DFT results

According to r2SCAN + transition-state theory with r2SCAN vibrations, a silicon interstitial in LuSi (lutetium monosilicide) (space group No. 63) (remark: this method missed its lab check on diffusion in compounds) has a base-10 logarithm of the a-axis defect diffusivity in cm²/s at 300 °C of -13.6.

According to rev-vdW-DF2, CH4 adsorbed on Ir(111) precovered with 5.8 I per nm² (1.03 nm² cell) (remark: this method missed its lab check on clean surfaces) has an E$_{ads}$ (negative if bound) of -0.23 eV and a ΔΔE_ads vs. clean surface (positive = weaker binding) of -0.10 eV.

At the r2SCAN+rVV10 level, Dy-substituted wurtzite AlN (4.17% cation-site substitution) (stress-free, one quasi-random Al46Dy2N48 cell, uniform polarization reversal through the layered hexagonal structure) shows a mean anion displacement relative to the cations of 1.178 Å and an effective anion charge averaged over the switching path of -2.97 e.

According to hybrid DFT (HSE06), palladium replacing zinc in ZnO (zinc oxide) (remark: less sure for a partly filled d or f shell; a charge may not be stable; the host's gap may be too narrow) has an E(0/1-) - E$_{VBM}$ of 2.44 eV and an E$_{CBM}$ - E(0/1-) of 0.10 eV.

According to rev-vdW-DF2//r2SCAN+rVV10, the reaction NH2* → NH* + H* (ligand's decomposition on a metal; following NH3 → NH2* + H) on bare Ru(0001) surface (1.01 nm² cell) (remark: not checked against measurements) has a ΔE$_{rxn}$ of -0.62 eV.

According to r2SCAN+rVV10, CF$_{4}$ adsorbate on the (110) face of chlorinated rutile TiO$_{2}$, 2.6 terminal Cl/nm² and 2.6 bridging Cl/nm² (coverage 0.87 per nm², intact) has a slab deformation energy of 0.02 eV, an E$_{def}$(adsorbate) of 0.02 eV, an interaction energy of the strained adsorbate and surface in the distortion/interaction analysis of -0.53 eV, a non-local dispersion part of the adsorption energy of -0.29 eV, a ΔZPE_ads of 0.02 eV and a highest adsorbate harmonic frequency of 1288 cm^-1.

At the HSE06-D3(BJ)//r2SCAN+rVV10 level, the reaction Ga* + Htfac(g) → Ga(tfac)* + H* (on O) (tfac = trifluoroacetylacetonate) at a top Ga atom (originally bonded to 3 O) on clean β-Ga$_{2}$O$_{3}$(010) (1.37 nm² cell) (remark: not checked against measurements; the surface is metastable, as it has a lower form) shows a reaction energy of the ligand uptake step of -3.20 eV.

At the ωB97M-V//ωB97X-D3(BJ) level, the gas-phase DEA reaction IrO$_{2}$(OH) + e⁻ → IrO(OH)⁻ + O (remark: not checked against measurements) shows a thermochemical reaction threshold ΔE(0 K) of 2.33 eV.

According to r2SCAN+rVV10, the reaction AlHMe2 → AlMe2* + H* (dissociative adsorption) on bare Rh(111) surface (0.99 nm² cell) (remark: not checked against measurements; r2SCAN+rVV10's magnetism here may be an artefact) has a reaction energy for the lowest-energy site found, from separated reactants to product of -3.49 eV.

At the RPBE//r2SCAN+rVV10 level, the reaction OH(surface) + HBr(g) → Br(surface) + H2O(g) on Br-substituted hydroxylated hexagonal La$_{2}$O$_{3}$(0001) (rearranged OH termination, 5.0 OH replaced per nm²) (1.20 nm² cell) (remark: not checked against measurements; a rebuilt layer, which a real surface needn't reach) shows an average reaction energy from zero to this coverage of -0.68 eV and a coverage-averaged reaction energy, 2.5 nm⁻² → this coverage of -0.41 eV.

According to DFT (r2SCAN), a Ga atom (neighbours O at 1.83, 1.84, 1.85 and 1.87 Å; H at 2.13 Å; nearest metal Ga at 2.78 Å; 2.13 Å from the defect) at interstitial H (charge 0; as H on metal; nearest metals Ga at 2.1 Å, Ga at 2.2 Å, Ga at 2.9 Å, Ga at 2.9 Å and In at 3.1 Å) in amorphous In-Ga oxide (In:Ga = 1:5) (remark: a learned potential made the glass; the structure isn't a minimum in HSE06; this form is never the stable one in HSE06) has a s-orbital spin population in the atom's PAW sphere of -0.006 electrons, an on-site p spin magnetisation within the PAW radius of -0.006 electrons and a d contribution to the atomic spin moment inside the PAW sphere of 0.007 electrons.

According to rev-vdW-DF2, an ordered monolayer of the thiol C2H6S (R-SH → RS* + ½ H2, R = ethyl) on pristine Cu(111) (3.64 molecules per nm², 1 per cell) (remark: this kind of calculation missed its lab check; without the metal adatoms that real thiolates bind; such changes were mostly too negative) has a work function change upon coating of -1.10 eV.

According to rev-vdW-DF2, bilayer ZrSe$_{2}$ (antiparallel, midway between AbC AcB and AbC BaC) (sites lettered from the bottom, anions in capitals, in an applied vertical field D/ε0, positive upward, atoms held fixed) (remark: not checked against measurements) has a stacking energy with respect to AbC AcB at 2 V/nm of 14.23 meV per unit cell.

At the RPBE//rev-vdW-DF2 level, the elementary step *AlCl → *Al + *Cl on Mo(110) shows a barrier height from the adsorbed reactant to the transition state of 0.59 eV and an apparent activation energy relative to the gas-phase reactant of -1.81 eV.

At the optB88-vdW//r2SCAN+rVV10 level, the reaction [C6H13S]* + MoCl5 → Cl* + [C6H13S]MoCl4 at a full inhibitor layer of hexanethiol (bound by HexSH + OH* → C6H13S* + H2O; 4.5 per nm²) on amorphous Al$_{2}$O$_{3}$ film surface with an areal OH density of 7.2/nm² (1.11 nm² cell) (remark: not checked against measurements; from a constrained structure, not a true saddle; one patch of a glass that a learned potential made; the slab has a lower form; the top may be a constrained point on the way into the layer) shows an E$_{TS}$ − E(separated reactants) of 0.05 eV.

According to optB88-vdW//r2SCAN+rVV10, the reaction OH* + BuSH → SBu* + H2O (BuSH = butanethiol) on hydroxylated rutile SnO2(110), with 4.7 terminal OH and 4.7 bridging OH per nm² (1.29 nm² cell) (remark: not checked against measurements; sensitive to the slab's thickness) has a ΔE, separated reactants → adsorbed products of -0.82 eV, a ΔE$_{r}$ for non-interacting reactants going to non-interacting products of -0.26 eV and an energy of desorption of the volatile product of 0.56 eV.

At the PBEsol + Boltzmann transport level, one carbon atom per cell adsorbed on CsCl-type RuAl(110) (101 Å² surface cell) (remark: the same calculation in r2SCAN missed its lab check on pure metals) shows a degree of diffuse electron scattering, 1 - p (0 when purely specular) of 0.573, a surface-scattering contribution to the resistivity–thickness product per surface, thick-film limit, averaged over current directions of 6.23 μΩ cm nm, a thickness-normalized surface resistivity contribution, Δρ·t per surface, thick film, [001] current direction of 2.29 μΩ cm nm, a thickness-normalized surface resistivity contribution, Δρ·t per surface, thick film, [1-10] current direction of 10.18 μΩ cm nm, a diffuse scattering cross section per defect of 15.5 Å² and a defect-induced increase in the resistivity-thickness product, scaled to a defect density of 1 nm⁻² of 1.68 μΩ cm nm.

According to r2SCAN ΔSCF on r2SCAN+rVV10 geometries, an S atom (bonded to H and C, and to 2 W of the surface) of intact adsorbed MeSH on pristine W(110) (coverage 0.88 per nm²) (remark: its lab check passed, but had no case like this; at best metastable, as a reacted form is lower) has a binding energy of the S 2p3/2 photoemission line (zero at the Fermi level, calibrated using one measured line) of 164.22 eV.

According to DFT (PBEsol), polar orthorhombic (Pca21) HfO2 with Nd on 12.5% of the cation sites and compensating vacancies on 3.12% of the O sites (stress-free, one quasi-random Hf28Nd4O62 cell, lowest unconstrained path found for polarization reversal in 32 formula units) (remark: not checked against measurements; the polar phase is strongly distorted) has a ferroelectric switching energy barrier of 64.4 meV per formula unit.

At the RPBE + transition-state theory with r2SCAN vibrations level, atomic Nb adsorbed on the Si-terminated surface of (10-11)-oriented C40 NbSi$_{2}$ (top atoms shifted to the lowest form found in the cut's own cell) (remark: the same calculation in r2SCAN missed its lab check on pure metals' adatoms; its lowest form is Nb on Si's site plus Si adatom; a lower path may exist; this form of the face wouldn't be stable in equilibrium) shows a log10 of the defect diffusion coefficient in cm²/s at 300 °C perpendicular to [010] of -17.1, a log10 of the surface mass-transport diffusivity δD (cm³/s) at 100 °C across [010], stoichiometric crystal of -47.6, a log10 of the surface mass-transport diffusivity δD (cm³/s) at 300 °C across [010], stoichiometric crystal of -34.4 and a log10 of the surface mass-transport diffusivity δD (cm³/s) at 400 °C across [010], stoichiometric crystal of -30.7.

At the r2SCAN molecular dynamics level, one impact of a neutral 4 eV Xe atom on bare Pt(111) surface (incident at 45° from the normal, on a line that passes 0.70 Å from Pt at the top and 1.57 Å from Pt at the top, slab at 0 K, depths below the host's highest atom, negative above it) (remark: one trajectory, not a mean) shows a distance from the impinging particle to its closest neighbor after 167.1 fs of simulation time of 2.34 Å, a distance from the impinging particle to its closest neighbor after 179.1 fs of simulation time of 2.39 Å, a distance from the impinging particle to its closest neighbor after 215.1 fs of simulation time of 2.84 Å, a distance from the impinging particle to its closest neighbor after 251.1 fs of simulation time of 3.33 Å, a distance from the impinging particle to its closest neighbor after 323.1 fs of simulation time of 4.20 Å and a distance from the impinging particle to its closest neighbor after 359.1 fs of simulation time of 4.50 Å.

At the LAK on r2SCAN geometries level, an In atom (bonded to 5 O and 1 H; to 6 O without the defect; 2.13 Å from the defect) at an O vacancy holding two H (charge 0; as two H on metals; the missing O was bonded to 4 In; nearest metals In at 2.1 Å, In at 2.2 Å, In at 2.3 Å, In at 2.3 Å and In at 3.4 Å) in amorphous In-Ga-Zn oxide (In:Ga:Zn = 10:1:1) (remark: such values missed their lab check, which had only other elements; a learned potential made the glass; the sign means little, as η is near 1) shows a nuclear quadrupole interaction constant C_Q(¹¹⁵In) of 212 MHz.

According to RPBE on r2SCAN geometries, the recoil ejection of SiH from the surface of Si(110), with one H on each top Si atom (kick 50° from the outward normal at a random open azimuth to the group SiH as a whole, which has 3 Si-Si bonds to the surface and whose Si lies 1.22 Å below the highest atom, 1.25 nm² cell at 0 K) (remark: the same calculation in r2SCAN missed its lab check on differences between elements' cohesive energies) has a ΔE for removal of neutral SiH to infinity (all atoms frozen) of 6.56 eV.

According to ωB97M-V//ωB97X-D3(BJ), the gas-phase dissociative ionization e⁻ + Si(OH)(OtBu)2 → Si(OtBu)2 + OH⁺ + 2 e⁻ (remark: not checked against measurements) has a thermochemical reaction threshold ΔE(0 K) of 16.25 eV.